With vdW-DF3-opt1, we obtain for a two-dimensional structure of TiVSnS6 [R3, rhombohedral] (1-layer-thick film) a density of electronic states g(E) within roughly 0.2 eV on either side of the Fermi level of 0.325 states/eV per atom.
With DFT-LDA, we obtain for a neutral Al vacancy (site 1 of 4) in Sr3CaAl8 [P3m1] (36-atom cell) a density of electronic states g(E) within roughly 0.4 eV on either side of the Fermi level of 0.508 states/eV per atom.
With HSE06 hybrid DFT, we obtain for the (001) surface of Sc3Zn4Al2 [C2/m] (21.8 Å film) an E_vac − E_F of 3.78 eV.
With TASK, we obtain for a sheet of HfW2O8 [P-3m1] (1 layer) a valence band maximum below the vacuum level of 9.53 eV.
With HSE06 hybrid DFT, we obtain for Hf4SnC2Bi [P-6m2, hexagonal] (remark: doubtful) a density of electronic states g(E) within roughly 0.4 eV on either side of the Fermi level of 0.323 states/eV per atom.
Calculations on the (11-20) surface of CsTlO2 [R-3m] (5.3 Å film) with HSE06 hybrid DFT yield a calculated band gap E_g of 2.98 eV.
With vdW-DF-cx, we obtain for the (001) surface of CoSeS [P213] (8.3 Å film) a density of electronic states g(E) within roughly 0.2 eV on either side of the Fermi level of 0.602 states/eV per atom.
Calculations on ScHfPd4Si2 [Amm2, orthorhombic] with DFT-LDA yield a density of electronic states g(E) within roughly 0.4 eV on either side of the Fermi level of 0.492 states/eV per atom.
Calculations on the (001) surface of NbCoGe [Pnma] (7.1 Å film) with SevenNet-l3i5 (machine-learned potential) yield a surface energy γ of 2.07 J m⁻².
With r2SCAN meta-GGA, we obtain for BaSr2Au3O6 [C2/m, monoclinic] a calculated density of 6.607 g cm⁻³, an average nearest-neighbor distance of 2.075 Å, an a of 6.949 Å, a cell length b of 12.03 Å, a unit-cell edge length c of 6.442 Å and a conventional unit-cell parameter β of 111.1 degrees.
With r2SCAN meta-GGA, we obtain for Co2Al3Si [Fd-3m, cubic] a formation energy of -0.46 eV/atom.
With rVV10, we obtain for a neutral missing fluorine atom (VF) (site 3 of 6) in AuSb2F12 [P-1, triclinic] (30-atom supercell) (remark: doubtful: a missing or small moment may come from starting with too little spin, or none) a density of electronic states g(E) within roughly 0.4 eV on either side of the Fermi level of 0.209 states/eV per atom.
Calculations on CrMoCN(11-20) [P-3m1, trigonal] (film 6.9 angstroms in thickness) with r2SCAN meta-GGA (remark: doubtful) yield a density of electronic states g(E) within roughly 0.2 eV on either side of the Fermi level of 0.403 states/eV per atom and a spin polarization P close to the Fermi level of 17.54 %.
With rev-vdW-DF2, we obtain for a neutral hafnium-on-zirconium antisite (HfZr) (site 1 of 2) in ordered Hf0.5Zr0.5Se1.25Te0.75 [P3m1, trigonal] (36-atom supercell) a density of electronic states g(E) within roughly 0.4 eV on either side of the Fermi level of 0.267 states/eV per atom.
With SevenNet-0 (machine-learned potential), we obtain for double perovskite MgLa2HfO6 a formation energy of -3.41 eV/atom.
With OFR2, we obtain for Cu7Zn [Fm-3m, cubic] a density of electronic states g(E) within roughly 0.4 eV on either side of the Fermi level of 0.292 states/eV per atom.
With HSE06 hybrid DFT, we obtain for a neutral missing rhodium atom (VRh) (site 1 of 3) in La2Rh4AlGe3 [P-4m2, tetragonal] (30-site supercell, all Δμ = 0 relative to the elemental phases) (remark: doubtful: it includes the strain energy of another functional's geometry) a formation energy of 2.33 eV.
Calculations on a neutral missing zinc atom (VZn) (site 2 of 3) in ScAu4Zn3 [P4/mmm, tetragonal] (32-site supercell, all Δμ = 0 relative to the elemental phases) with HSE06 hybrid DFT (remark: doubtful: it includes the strain energy of another functional's geometry) yield a formation energy of 1.12 eV.
With DFT (PBEsol), we obtain for Ba2CaRuSe6 [C2/m, monoclinic] a calculated band gap E_g of 0.00 eV.
With HSE06 hybrid DFT, we obtain for neutral interstitial carbon (C_{i}) in Ag5Pb2O6 [P-31m, trigonal] (26-atom supercell) a density of electronic states g(E) within roughly 0.4 eV on either side of the Fermi level of 0.078 states/eV per atom.
With r2SCAN meta-GGA, we obtain for an antimony-on-palladium substitution (SbPd) in Pd3In [Pm-3m, cubic] (substitution level 1/24) (remark: doubtful) a substitution energy E_sub of -0.88 eV.
Calculations on ordered Mg0.5Hg0.5I(11-20) [R-3m, rhombohedral] (film 8.2 angstroms in thickness) with DFT-LDA (remark: doubtful: it includes the strain energy of another functional's geometry) yield a surface energy γ of 0.17 J m⁻².
Calculations on a silicon-on-indium substitution (SiIn) (site 1 of 2) in CdIn2SnO6 [R3, rhombohedral] (substitution level 1/6) with HSE06 hybrid DFT (remark: doubtful: it includes the strain energy of another functional's geometry) yield a substitution energy E_sub of -0.66 eV.
With r2SCAN meta-GGA, we obtain for a neutral missing antimony atom (VSb) (site 1 of 4) in Ga7PAs2Sb4 [Imm2, orthorhombic] (28-atom supercell) a mean outward displacement of first-shell atoms from the defect site of -0.319 Å and a max. displacement of host atoms of 1.083 Å.